DFT results

Crystal & System & Theory & Remark & W 4f7/2 binding energy (referenced to the Fermi level, calibrated to one measured line) [eV] & W 4f7/2 binding energy shift relative to the substrate peak [eV] \\
\hline
pristine tungsten (110) substrate & surface W atom (bonded to 10 W, and to B of the adsorbate; level with the adsorbate-free surface's top heavy atom) beside the adsorbed product of the step BH3 → BH2* + H*, θ = 0.88 nm⁻² & RPBE ΔSCF on r2SCAN+rVV10 geometries & its lab check passed, but had no case like this; the product may have lower forms & 31.22 & -0.17 \\